* NaMn2Cr3S8 [No. 160]: HSE06 calculated band gap 0.5 eV
* Sb2OSeS [No. 12]: GW (G0W0 from r²SCAN) calculated band gap 1.8 eV
* SrBi2Mo4O16 [C2/c]: HSE06 calculated band gap 4.0 eV
* KGe(CO3)(PO4) [No. 4]: HSE06 calculated band gap 6.3 eV
* PtCu5Ga2 [No. 55]: r2SCAN calculated band gap 0.0 eV
* MgPa8S17 [No. 12]: HSE06 calculated band gap 1.6 eV
* Ba3TaAs3O [No. 62]: HSE06 calculated band gap 1.6 eV
* TaRuGa [No. 189]: r2SCAN calculated band gap 0.0 eV
* BaZrSe3 [Pnma]: r²SCAN+rVV10 calculated band gap 0.6 eV
* Rb2CaPaTe4 [No. 10]: HSE06 calculated band gap 2.1 eV
* perovskite MnSnO3 [No. 62]: HSE06 calculated band gap 2.5 eV
* Cu2AuF8 [No. 2]: HSE06 calculated band gap 0.3 eV